Computed values

formula, symmetry, system, functional, remark, indium-115 isotropic HFC constant [MHz], b(¹¹⁵In) (A∥ = a + 2b) [MHz]
InGaZnO4, "P2/m, monoclinic", "iron dopant on a gallium site, Ga and Zn ordered in rows, charge +1, spin 2, about Cs symmetry, nucleus: In with 6 O at 2.13 to 2.33 Å, 3.66 Å from the atom with the most spin, mean of 2 alike", r2SCAN on HSE06 geometries, the isotropic part lacks core polarization, 3.66, 0.83
bixbyite In2O3, "Ia-3, cubic", "zinc dopant on an indium site, charge +1, spin 1, on the In site with 6 O at a mean 2.19 Å, about C2 symmetry, nucleus: In with 6 O at 2.15 to 2.26 Å, 2.26 Å from the atom with the most spin, mean of 2 alike", DD-PBE0 on HSE06 geometries, "a lower, rearranged state exists; the isotropic part lacks core polarization", -33.4, -1.00